Calculated properties

- LiTiRuP in F-43m, cubic: optPBE-vdW formation energy -0.66 eV atom⁻¹
- Zr2CuP in Amm2, orthorhombic: r2SCAN formation energy -0.94 eV atom⁻¹
- Zr3Zn in Pmmm, orthorhombic: PET-OMat-S (machine-learned potential) formation energy -0.11 eV atom⁻¹
- CuAl5O8 in F-43m, cubic: MACE-MPA-0 (machine-learned potential) formation energy -2.78 eV atom⁻¹
- Lu3GaInN5 in Imm2, orthorhombic: PBEsol formation energy -1.07 eV atom⁻¹
- NbOsBi in F-43m, cubic: PET-OMat-S (machine-learned potential) formation energy 0.14 eV atom⁻¹
- TaRh2Zn in Pmmm, orthorhombic: PBEsol formation energy -0.54 eV atom⁻¹
- Pd5In in P-62m, hexagonal: optB88-vdW formation energy -0.29 eV atom⁻¹
- Al3N2Sb in P3m1, trigonal: LDA formation energy -0.93 eV atom⁻¹
- ordered In0.25Ga0.75Sb0.5As0.5 in Pm, monoclinic: SG4 formation energy -0.10 eV atom⁻¹
- Y2AgSn in Fm-3m, cubic: vdW-DF-cx formation energy -0.60 eV atom⁻¹
- CaHN in I4mm, tetragonal: optB88-vdW formation energy -0.92 eV atom⁻¹
- CuSnSeS2 in C2/m, monoclinic: r2SCAN (remark: doubtful: it includes the strain energy of another functional's geometry) formation energy -0.28 eV atom⁻¹
- Ta2Al3Pb in Fmmm: r²SCAN+SOC formation energy 0.12 eV atom⁻¹
- Zr2ReRh in P4/mmm, tetragonal: r2SCAN formation energy -0.66 eV atom⁻¹
- AlPt2Si2 in C2/m, monoclinic: SOGGA11 formation energy -0.61 eV atom⁻¹